crystal; space group; system; functional; remark; result
GeSi₂O₆; C2, monoclinic; +1.5% strain along [001], no Poisson relaxation; GGA-PBE; -; "⟨dNN⟩ 1.645 angstrom; shortest Ge–neighbor distance in the first coordination shell 1.753 angstrom; maximum distance from Ge to its first-shell neighbors 1.756 angstrom"
α-SnBaP₂O₈; -; -4.5% strain applied along the [010] axis; MACE-MPA-0 (machine-learned potential); -; "ΔE vs. the undeformed cell 13.98 meV per atom; uniaxial tensile stress (negative in compression) -6.654 GPa"
BaSrZr2O6; Cmmm; -; PBE0; -; calculated energy band gap 5.45 eV
TiHfO₄; P4̄2₁m, tetragonal; (001) biaxial strain, ε∥ = +2.4%, ε⊥ = 0; GGA-PBEsol; doubtful; ΔE vs. the undeformed cell 17.04 meV per atom
MoNbS₄; P6̄m2, hexagonal; (0001) biaxial strain, ε = +1.5%; r²SCAN+SOC; -; electronic DOS in a window of about ±0.2 eV centered on the Fermi energy 0.435 states/eV per atom
Mg2STe; P-4m2; -; GGA-PBE; -; average volume per atom 28.2 Å^3/atom
SnTiCu₂O₆; R3, rhombohedral; -; SevenNet-0 (machine-learned potential); -; lowest q = 0 optical phonon frequency ν_opt (minus sign if imaginary) 68.68 1/cm
Pd₆Ge₂Si; P6̄, hexagonal; (0001) biaxial strain, ε = +0.5%; r²SCAN; -; electronic DOS in a window of about ±0.2 eV centered on the Fermi energy 0.208 states/eV per atom